Computed values

* cubic CeIrSi (space group P213): r2SCAN energy of the cheapest swap of two unlike atoms 2.48 eV
* Ge3Si (space group P-4m2): HSE06 theoretical least direct gap 1.18 eV, theoretical band gap with spin-orbit coupling 0.83 eV
* tetragonal HgTl2 (space group I4/mmm): r2SCAN+rVV10 shear modulus 2 GPa, Young's modulus 7 GPa
* Sr3Ga2N4 (space group C2/c): HSE06 theoretical band gap 2.77 eV
* orthorhombic CaMg28PdCr2O32 (space group Fmm2): HSE06 volume 9.6 Å³/atom
* tetragonal Ti2NbBi (space group P42/mmc): r2SCAN bulk modulus 127 GPa
* CdI2-type hafnium disulphide: r2SCAN+D4 formation energy -1.81 eV/atom
* orthorhombic SmTiO3 (space group Pnma): r2SCAN+U shear modulus 73 GPa, Young's modulus 194 GPa